Calculated properties

We ran DFT (r2SCAN) on As16 Be1 Ca7 Mn16 (Cm, #8) and found that its highest magnetic moment on any atom is 4.12 μB, its saturation magnetization is 0.00 T and its lowest energy among non-FM spin configurations, referenced to FM is -315 meV per magnetic atom.
When Ta3Co4Be7B (Fm-3m) is calculated with DFT (r2SCAN), the formation energy per atom is -0.32 eV/atom.
We ran r2SCAN+rVV10 on the Ac2 Ce2 O7(331) surface (Fd-3m, #227) and found that its surface formation energy is 1.16 J m⁻².
We ran r2SCAN+rVV10 on chalcopyrite ZnSiP2 (I-42d) and found that its calculated density is 3.44 g/cm³, its decomposition energy (negative if stable) is -161 meV/atom and its cohesive energy of the solid is 3.79 eV/atom. When it is measured, the density is 3.39 g/cm³ (X-ray).
When the Al4 Ga1 N5(11-20) surface (P63mc, #186) is calculated with r2SCAN+rVV10, the surface formation energy is 2.59 J m⁻².
When Al1 Cd1 Cu1 S3 (Cm, #8) is calculated with r2SCANh, the formation energy per atom is -0.93 eV/atom.
We ran DFT (r2SCAN) on Co5 Ge1 Ni1 Si1 (Pmmn, #59) and found that its magnetic moment per atom is 0.94 μB/atom.
When K6Na3Al3Sb2As4 (Ibam) is calculated with hybrid DFT (HSE06), the computed energy band gap is 1.79 eV.
We ran DFT (r2SCAN) on Ba5Hf3C2O10 (Pmma) and found that its calculated density is 6.88 g/cm³, its decomposition energy (negative if stable) is 44 meV/atom and its cohesive energy of the solid is 6.66 eV/atom.
When Ca15 O16 Os1 (Cmcm, #63) is calculated with DFT (r2SCAN), the formation energy per atom is -2.99 eV/atom.
When K2Cu2HfTe4 (C2/m) is calculated with hybrid DFT (HSE06), the computed smallest direct gap is 0.11 eV.
We ran DFT (r2SCAN) on O3 Sc1 V1 (Ibca, #73) and found that its mean atomic volume is 11.1 Å³ per atom.
When Zr35TaReAl17C18 (P3m1) is calculated with DFT (r2SCAN), the calculated density is 5.69 g/cm³, the decomposition energy (negative if stable) is 82 meV/atom, the cohesive energy of the solid is 6.44 eV/atom and the density of states at the Fermi energy is 0.39 per eV per atom.
When Cs2SnTeSe2 (C2/m) is calculated with DFT (r2SCAN), the computed energy band gap is 1.85 eV.
When Ca1 Sn1 Te2 (P4/nmm, #129) is calculated with HSE06+D3, the magnetic moment per atom is 0.00 μB/atom.
We ran DFT (r2SCAN) on the (010) surface of Cu9Ta8O24 (C2/m) and found that its work function is 4.22 eV.
When the Ni4 Sc1 Si1(111) surface (Cccm, #66) (no spin) is calculated with DFT (r2SCAN), the surface formation energy is 2.09 J m⁻².
When As23 Mo1 Se24 Te12 (P1, #1) is calculated with r2SCAN+rVV10, the shear modulus μ is 19 GPa and the Young's modulus E is 45 GPa.
When Ag7 As16 Be1 In23 Se16 Zn1 (P1, #1) is calculated with HSEsol, the mean atomic volume is 27.0 Å³ per atom.
We ran DFT (r2SCAN) on stannite Cu2CdGeS4 and found that its formation energy per atom is -0.52 eV/atom.
We ran r2SCAN+U on Ba16V7MoF48 (P-1) and found that its calculated density is 4.75 g/cm³ and its decomposition energy (negative if stable) is 71 meV/atom.
When the Ge1 Mn5(010) surface (Cmmm, #65) is calculated with RPBE (remark: relaxed again to a volume 9% smaller than its try's), the RPBE ΔE_ads(*O) is -1.36 eV, the RPBE ΔE_ads(*C) is 0.55 eV and the RPBE adsorption energy of C relative to that of O is 1.90 eV.
We ran r2SCAN+rVV10 on the Ac1 Te3(102) surface (P21/m, #11) and found that its surface formation energy is 0.36 J m⁻².
When Cd4 Cu2 Ga3 Li1 S10 (C2, #5) is calculated with DFT (r2SCAN), the formation energy per atom is -0.80 eV/atom.